Q: What does DFT-HSE06 give for the (010) surface of Zr3TiO8 [Cmmm] (10.2 Å film)?
A: The VBM depth below vacuum is 7.78 eV.

Q: What does WC give for the (100) surface of Mg5Se4Te [I-4m2] (4.3 Å film)?
A: The VBM depth below vacuum is 5.66 eV.

Task: estimate the DFT-r2SCAN result for the (11-20) surface of Ba2TlPCl2 [P-6m2, no. 187] (t_film = 4.4 Å).
Answer: VBM depth below vacuum 2.98 eV

Q: What does HLE17 give for the (100) surface of Ag2SiS3 [Cmc21, no. 36] (t_film = 5.7 Å)?
A: The VBM depth below vacuum is 7.11 eV.

Q: What does DFT-HSE06 give for the (001) surface of SnGeO4 [Pmmm, no. 47] (t_film = 9.8 Å)?
A: The VBM depth below vacuum is 7.83 eV.

Task: estimate the DFT-r2SCAN result for the (010) surface of InGaAl3As5 [Cm, no. 8] (t_film = 6.1 Å).
Answer: VBM depth below vacuum 5.48 eV

Q: What does HSEsol give for a 2D form of InSiTeS2?
A: The VBM depth below vacuum is 6.40 eV.

Q: What does HSE12s give for the (10-10) surface of MgZn2O3 [P-3m1] (7.8 Å film)?
A: The VBM depth below vacuum is 7.04 eV.

Q: What does rVV10 give for a 2D form of CuAsO2 [P-1, no. 2] (1L)?
A: The VBM depth below vacuum is 4.66 eV.

Q: What does DFT-HSE06 give for the (100) surface of ThTlTe2Br [P21/m, no. 11] (t_film = 9.1 Å)?
A: The VBM depth below vacuum is 6.19 eV.

Task: estimate the r2SCAN+D4 result for the (110) surface of Sr4CaO5 [I4/m] (22.6 Å film).
Answer: VBM depth below vacuum 3.51 eV

Task: estimate the r2SCAN+D3(BJ) result for the (110) surface of Ag2SnTiS4 [Pmn21, no. 31] (t_film = 10.5 Å).
Answer: VBM depth below vacuum 5.69 eV

Task: estimate the DFT-r2SCAN result for the (110) surface of cadmium germanium nitride [I-42d, no. 122] (t_film = 6.9 Å).
Answer: VBM depth below vacuum 5.66 eV

Task: estimate the DFT (LDA) result for the (11-20) surface of Cs4KH5 [R-3m] (4.3 Å film).
Answer: VBM depth below vacuum 2.96 eV

Q: What does HISS give for the (100) surface of Ag3PTe4 [Pmn21] (8.7 Å film)?
A: The VBM depth below vacuum is 5.02 eV.

Task: estimate the DFT-PBEsol result for the (110) surface of FrAt [Pm-3m] (6.6 Å film).
Answer: VBM depth below vacuum 4.81 eV